DFT results

Calculations on thermal ALD of Ru on Ru(0001) from Ru3(CO)12, then O3, then H2 (doses: 10 Pa for 2 s then 100 Pa for 10 s then 100 Pa for 10 s, with 5 s purges) with a mean-field microkinetic model on r²SCAN+rVV10//rev-vdW-DF2 (worse than guessing on published processes) (remark: this model missed its lab check; the model has no sink for the precursor's carbon, so any that stays limits growth; unlimited, CVD-like growth from an endless supply of gas) yield a net Ru growth per cycle (200 °C) of 88 atoms/nm².

With PBEsol ΔSCF on r²SCAN+rVV10 geometries, we obtain for an S atom (bonded to H and C) of gaseous tert-butanethiol (tBuSH) (single molecule in vacuum) a core-level S 2p3/2 binding energy (from the vacuum level, calibrated to one measured line) of 168.80 eV and a core-level S 2p3/2 binding-energy shift (relative to S bonded to 2 H in gaseous H2S) of -1.40 eV.